Calculated properties

compound & space group & system & theory & remark & result \\
\hline
Ir & - & - & r2SCAN with spin–orbit coupling & not checked against measurements & ballistic conductance per unit area across the (001) plane 1.91 ×10¹⁵ S/m²; ballistic conductance per unit area across the (110) plane 1.91 ×10¹⁵ S/m²; ballistic conductance per unit area across the (111) plane 1.79 ×10¹⁵ S/m²; average Sharvin conductance per unit area over all plane orientations 1.90 ×10¹⁵ S/m² \\
LaRh2Si2 & I4/mmm & r2SCAN structure & r2SCAN with spin–orbit coupling & - & ballistic conductance per unit area across the (001) plane 0.566 ×10¹⁵ S/m²; ballistic conductance per unit area across the (100) plane 0.399 ×10¹⁵ S/m²; ballistic conductance per unit area across the (110) plane 0.390 ×10¹⁵ S/m²; ballistic conductance per unit area across the (101) plane 0.444 ×10¹⁵ S/m²; ballistic conductance per unit area across the (111) plane 0.419 ×10¹⁵ S/m² \\
LiRuSn4 & I4/mcm & r2SCAN structure & DFT (r2SCAN) & - & ballistic conductance per unit area across the (001) plane 0.462 ×10¹⁵ S/m²; ballistic conductance per unit area across the (100) plane 0.283 ×10¹⁵ S/m²; ballistic conductance per unit area across the (110) plane 0.276 ×10¹⁵ S/m²; ballistic conductance per unit area across the (101) plane 0.364 ×10¹⁵ S/m²; ballistic conductance per unit area across the (111) plane 0.334 ×10¹⁵ S/m² \\
La-Mg-Bi compound La3MgBi5 & P63/mcm & r2SCAN-optimized geometry & hybrid DFT (HSE06) & without dispersion, so weakly bound layers or chains may lie too far apart & ballistic conductance per unit area across the (0001) plane 0.278 ×10¹⁵ S/m²; ballistic conductance per unit area across the (10-10) plane 0.205 ×10¹⁵ S/m²; ballistic conductance per unit area across the (11-20) plane 0.209 ×10¹⁵ S/m²; ballistic conductance per unit area across the (10-11) plane 0.271 ×10¹⁵ S/m² \\